Formula  Symmetry  System  Theory  Remark  Result
SiH2Cl2* → SiHCl2* + H* on F-precovered, Si-terminated Mo3Si(110) (14.8 F/nm²)  -  in-plane cell area 1.35 nm²  optB88-vdW//rev-vdW-DF2  not checked against measurements; the surface itself rearranges; the layer rearranges into a lower form than its reference; it may split as it lands; the layer rearranges into a higher form than its reference, and a lower one may exist; the layer has a lower arrangement that the search missed; may include a further rebuilding of the surface  reaction energy (each species adsorbed separately) -0.05 eV
reaction Co(acac)2* → Co(acac)* + acac* on Co/Si-terminated CoSi(100) precovered with 1.9 acac per nm²  -  1.56 nm² cell, acac: acetylacetonate  harmonic transition-state theory on RPBE//rev-vdW-DF2  a lower path may have been missed; only an estimate, as no saddle converged; may be too fast, as any rise to the separated fragments isn't counted; the reactant is unbound in this method, so this means little  log10 of the forward rate constant in s⁻¹ (200 °C) -20.5; log10 of the forward rate constant in s⁻¹ (300 °C) -14.8; log10 of the forward rate constant in s⁻¹ (400 °C) -10.9
amorphous Ti42Si8N50 with one added Ga atom  -  relaxation started from the biggest holes in the network, averaged over sites  PBEsol on r2SCAN geometries  not checked against measurements; a learned potential made the glass; the glass settled further at some sites  solution energy (against bulk Ga) 0.10 eV
gas-phase oxidative addition Ir(acac)(COD) + CH3CH2I → Ir(C2H5)(acac)(COD)I  -  acac: acetylacetonate, cod: 1,5-cyclooctadiene  ωB97X-D3(BJ)  -  C-I distance (broken bond, in the product) 3.23 Å; C-I Mayer bond order (broken bond, in the product) 0.03; Ir-C distance (new bond in the product) 2.14 Å; Ir-C Mayer bond order (new bond in the product) 0.95; Ir-I distance (new bond in the product) 2.65 Å; Ir-I Mayer bond order (new bond in the product) 0.89
sapphire (alumina)  -  Zn_Al–Y_Al complex, charge +2, spin 3/2, about C1 symmetry, nucleus: O with 3 Al at 1.91 to 2.13 Å, with the most spin  HSE  the ground state is unsure  net p spin on the atom (in its PAW sphere) 0.606 electrons
the reaction W(CO)6(g) + 6 NH3(g) → W(s) + 6 HCN(g) + 6 H2O(g)  -  -  optB88-vdW//rev-vdW-DF2  this method missed its lab check, putting depositions too far uphill  electronic reaction energy 7.75 eV; reaction free energy with each gas at 1 bar (200 °C) 3.71 eV; reaction free energy with each gas at 1 bar (300 °C) 2.97 eV; reaction free energy with each gas at 1 bar (400 °C) 2.23 eV
amorphous In-Zn-O with In:Zn = 1:1  -  metal atom (of those within 4 Å) whose 1s level changes most at an O vacancy (charge +2)  HSE06 ΔSCF on r2SCAN geometries  not checked against measurements; a learned potential made the glass; without the cell's charged background, about 0.2 eV higher per unit of positive charge; some sites include a lasting rearrangement of the glass  core-level Zn 2p binding-energy shift (relative to its element's mean in the defect-free film, mean over 17 sites where that is Zn) 0.62 eV; core-level Zn 2p binding-energy shift (relative to its element's mean in the defect-free film, lowest of 17 sites where that is Zn) -0.05 eV; core-level Zn 2p binding-energy shift (relative to its element's mean in the defect-free film, highest of 17 sites where that is Zn) 1.17 eV; core-level Zn 2p binding-energy shift (relative to its element's mean in the defect-free film, mean over the 7 sites where it's bonded to 3 O) 0.87 eV; core-level Zn 2p binding-energy shift (relative to its element's mean in the defect-free film, mean over the 10 sites where it's bonded to 4 O) 0.45 eV
hafnon (hafnium silicate)  -  Mn_Hf, charge -1, spin 2, about C2v symmetry, nucleus: Si with 4 O at 1.63 to 1.64 Å, 3.62 Å from the atom with the most spin, mean of 2 alike  PBEsol on HSE06 geometries  the isotropic part lacks core polarization  isotropic ²⁹Si hyperfine coupling a -3.12 MHz; axial ²⁹Si hyperfine coupling b (A∥ = a + 2b) -0.46 MHz
cubic indium phosphide  #216  Ru_In, M_tot = 0 μ_B at q = +1, M_tot = 1 μ_B at q = 0  HISS  such values missed their lab check  relaxation energy (charge +1, from the geometry of charge 0) 0.24 eV; Huang Rhys factor (charge +1, from the geometry of charge 0) 13; effective phonon energy (charge +1, along the +1/0 configuration coordinate) 17 meV; relaxation energy (charge 0, from the geometry of charge +1) 0.24 eV; Huang Rhys factor (charge 0, from the geometry of charge +1) 13; effective phonon energy (charge 0, along the +1/0 configuration coordinate) 17 meV
amorphous Ga-Zn oxide (Ga:Zn = 2:1)  -  Ga atom (bonded to 4 O; 3.41 Å from the defect) at an O vacancy holding two H (charge +2; as one H on metal and a hydroxyl; the missing O was bonded to 2 Ga and 2 Zn; nearest metals Ga at 1.9 Å, Zn at 1.9 Å, Ga at 2.4 Å, Zn at 2.5 Å and Zn at 3.3 Å)  r²SCAN  such values missed their lab check; a learned potential made the glass  quadrupole coupling C_Q of ⁷¹Ga 14.7 MHz; field-gradient asymmetry η 0.47
the aqueous oxidation of the Si-Sb bond of SiF3-SbH2 (a cluster model of antimony-doped silicon) by peracetic acid  -  3 further explicit waters, etchant at 1 mol/L, multistep oxidation  ωB97M-V/SMD//B3LYP-D4  this method missed its lab check; the change with temperature is unreliable  Gibbs energy barrier at 80 °C (largest rise from the reactants or any minimum reached first) 61.1 kJ/mol; log10 of the Eyring rate per bond in s⁻¹ (80 °C, 1 mol/L of etchant) 3.8
ordered ZnSe0.25S0.75  #215  P_S, ordered phase of the alloy  DD-RSH-CAM  this method missed its lab check  transition level above valence band (0/-1) 1.19 eV; transition level below conduction band (0/-1) 2.52 eV
substitutional indium (In_Hf) near the interface in an amorphous HfO2-on-InGa3Zn2O8 stack, both layers amorphous  -  interface 2, depth 2.2 Å into a-HfO2, 6 oxygen neighbors  HISS  one site in one model; a metastable level in HSE06; involves a charge at which the stack's own anions bond to each other; the same calculation in HSE06 missed its lab check  transition level above valence band of amorphous InGa3Zn2O8 (+1/0) 1.95 eV
Al(CH3CH(CH2)CH3)2(Me-amd) adsorbed on Al-terminated Ni2Al3(10-11)  -  Me-amd: N,N'-dimethylacetamidinate  RPBE//rev-vdW-DF2  the same calculation in rev-vdW-DF2 missed its lab check  adsorption energy (negative if bound) -0.30 eV; formation energy (against Al(s), CH4(g), NH3(g) and H2(g)) 10.53 eV
otherwise uncovered (10-10) surface of GaN  -  reaction NH3(g) + CH3* → NH2* + CH4(g) (exchange with a surface group; the molecule's H atom bonds to the surface group's C atom, and the rest of the molecule stays on the surface) at a surface In atom next to N, co-adsorbed H on an adjacent N, slab supercell with 1.32 nm² surface area per side  r2SCAN+rVV10  -  Bader charge of the reacting In atom at the transition state 1.63 e; Bader charge of the reacting C atom at the transition state -0.38 e; Bader charge of the reacting N atom at the transition state -1.27 e; Bader charge of the reacting H atom at the transition state 0.32 e
tetragonal SrTiO3  I4/mcm  vacancy of Ti, net spin 1 μB at charge -1 and 0 μB at charge -2, in a metastable form at charge -2  HISS  one charge is never the lowest (negative U); depends on the cell's size; may include a distortion of the host itself; such values missed their lab check  relaxation energy (charge -1, from the geometry of charge -2) 1.55 eV; Huang Rhys factor (charge -1, from the geometry of charge -2) 37; effective phonon energy (charge -1, along the -1/-2 configuration coordinate) 37 meV; relaxation energy (charge -2, from the geometry of charge -1) 1.61 eV; Huang Rhys factor (charge -2, from the geometry of charge -1) 38; effective phonon energy (charge -2, along the -1/-2 configuration coordinate) 37 meV